BaMgBiH [P4/nmm, tetragonal], (101) surface plane, 8.4 Å thick film by HSEsol → calculated band gap 1.5 eV
CaO4Cl2, sheet by DFT-r2SCAN → calculated largest E$_{g}$ near the Fermi energy 3.480 eV, calculated E$_{LUMO}$ − E$_{HOMO}$ 3.480 eV
Sc$_{2}$Se$_{3}$ [Fddd, orthorhombic], (010) surface plane, 10.7 Å thick film by DFT-PBEsol → ionization potential (IP) 5.4 eV
Ba$_{2}$SrMgO [P4/mmm, tetragonal] by MVS → DOS within ~0.4 eV of E$_{F}$ 0.740 states/eV per atom
6R-TaS$_{2}$, molybdenum substituting for tantalum (site 1 of 2), substitution level 1/8 by DFT-r2SCAN (remark: doubtful: it includes the strain energy of another functional's geometry) → ΔE$_{sub}$ 1.5 eV
Ir$_{7}$Pt [Fm$\bar{3}$m, cubic], neutral iridium vacancy (next to 10 Ir and 2 Pt), 32 atoms per supercell by r²SCAN+SOC → DOS within ~0.4 eV of E$_{F}$ 1.016 states/eV per atom
V$_{5}$S$_{4}$ [I4/m, tetragonal], antimony substituting for vanadium (12-fold site), substitution level 1/15 by DFT-r2SCAN → ΔE$_{sub}$ 4.9 eV
ordered Hg$_{0.5}$Zn$_{0.5}$O [I$\bar{4}$2d, tetragonal], (110) surface plane, 7.0 Å thick film by vdW-DF3-opt1 → conduction band minimum below the vacuum level 5.1 eV
KSrRhH$_{6}$ [F$\bar{4}$3m, cubic], (110) surface plane, 10.8 Å thick film by HISS → conduction band minimum below the vacuum level 1.6 eV
BaAl2S4 [I422], (100) surface, 3.8 Å film by DFT-HSE06 → conduction band minimum below the vacuum level 2.5 eV
Fe2Pd4Ni5 [C2/m] by EAM (force field) → incompressibility 152 GPa
ordered SnSe$_{0.5}$S$_{0.5}$ [Pm, monoclinic] by M06-SX (remark: doubtful: it includes the strain energy of another functional's geometry) → energy relative to the composition-weighted average of SnSe and SnS in their Cmcm forms 1.053 meV/atom
NbCo$_{5}$ [F$\bar{4}$3m, cubic], neutral boron interstitial defect, in the niobium-rich limit, using a cell of 24 atoms by DFT-PBEsol → formation enthalpy 0.2 eV
HfNb2TiO8 [Cmm2] by MACE-MPA-0 (machine-learned potential) → V/N 12 Å3/atom
Sc$_{6}$ZnGeN$_{8}$ [P$\bar{4}$2m, tetragonal] by DD-RSH-CAM → calculated largest E$_{g}$ near the Fermi energy 3.393 eV, calculated E$_{LUMO}$ − E$_{HOMO}$ 3.393 eV
BaAs$_{2}$P [C2/m, monoclinic], (001) surface plane, 13.5 Å thick film by HSEsol → calculated direct gap E$_{g}$,dir 1.006 eV